WMoO6 [P4/n]
functional: PBE
atomic volume: 14 Å^3/atom